low-density non-crystalline InGaZnO4 (mass density 5.53 g/cm³), Ga atom (neighbours O at 1.80, 1.83, 1.86 and 1.87 Å; nearest metal Zn at 2.92 Å; 2.41 Å from the defect) at interstitial H (charge +1; as a hydroxyl; nearest metals Ga at 2.4 Å, In at 2.7 Å, Ga at 2.8 Å, Zn at 2.9 Å and Ga at 2.9 Å) / r2SCAN ΔSCF (remark: not checked against measurements; a learned potential made the glass; without the cell's charged background, about 0.2 eV higher per unit of positive charge) / Ga 2p chemical shift in binding energy, referenced to the average of all Ga sites in the defect-free film 0.29 eV
hexafluorobutadiene adsorbed on bare α-quartz SiO2(0001), closed by siloxane bridges, coverage 0.70 per nm², intact / r2SCAN+rVV10 / E_def(surface) 0.00 eV / adsorbate strain energy (distortion/interaction analysis) 0.06 eV / adsorbate-slab interaction energy, excluding deformation energies -0.52 eV / nonlocal vdW term of the adsorption energy -0.34 eV
monoclinic ordered Sc0.125Al0.875N (space group Cm), Ga atom occupying an Al lattice site (Ga_Al), chemically ordered alloy, 2a site, 4 N neighbors, mean bond length 1.91 Å / DD-RSH-CAM (remark: this charge state isn't settled) / distance between Ga and its nearest neighbor N in the +1 charge state 1.93 Å / gallium displacement from the lattice site in the +1 charge state 0.02 Å / distance between Ga and its nearest neighbor N in the 0 charge state 1.93 Å / gallium displacement from the lattice site in the 0 charge state 0.01 Å
Si (space group Fd-3m), periodically ordered alloy containing 1 As_Si per 32 Si lattice sites, neutral Si31As supercell, space group I-43m, (111)[11-2] shear, all other stress components relaxed / r2SCAN / shear-induced dilatation at 1.4% shear strain 0.0 % / shear-induced dilatation at 3.5% shear strain 0.0 % / shear-induced dilatation at 7% shear strain -0.1 % / shear-induced dilatation at 10.5% shear strain -0.3 % / shear-induced dilatation at 14% shear strain -0.6 % / shear-induced dilatation at 17.5% shear strain -0.9 %
overall ALD reaction Ru(CH2CHCHCH2)(CO)3(g) + 2 N2H4(g) → Ru(s) + 4 HCN(g) + 3 CO(g) + 5 H2(g) / ωB97M-V with measured sublimation enthalpies (remark: this method missed its lab check) / enthalpy of reaction at 298 K 4.19 eV
monoclinic HfO2, Pd atom occupying a Hf lattice site (Pd_Hf), net spin moment: 0 μB for charge 0, 1 μB for charge -1 / DD-r2SCAN (remark: from an extrapolated curve; such barriers missed their lab check, and real ones can be far lower) / E_b,n (classical, CC diagram, q = 0 before capture) 1.57 eV
reaction Mo(CH2CHCH2)Cp(CO)2* → Mo(CH2CHCH2)Cp(CO)* + CO* on Mo(110) precovered with 11.4 H per nm², 1.75 nm² surface supercell / optB88-vdW//rev-vdW-DF2 (remark: the same calculation in rev-vdW-DF2 missed its lab check on clean surfaces' barriers; an adsorbed state may be short-lived; no saddle, as the path falls straight to the products) / activation energy along the proposed path, from the adsorbed reactant 0.19 eV
amorphous ternary oxide containing indium and gallium in a mole ratio of 1 to 5, In atom (neighbours O at 2.06, 2.07, 2.11, 2.15 and 2.23 Å; nearest metal Ga at 3.08 Å; 3.52 Å from the defect) at an O vacancy (charge +1; the missing O was bonded to 4 Ga; nearest metals Ga at 1.9 Å, Ga at 2.2 Å, Ga at 2.3 Å, Ga at 2.4 Å and Ga at 3.5 Å) / HSE06 on r2SCAN geometries (remark: a learned potential made the glass; it may ionize in a larger cell; this form is never the stable one in HSE06) / s-orbital spin population in the atom's PAW sphere 0.003 electrons / p component of the local spin magnetization in the PAW sphere 0.000 electrons / d contribution to the atomic spin moment inside the PAW sphere 0.000 electrons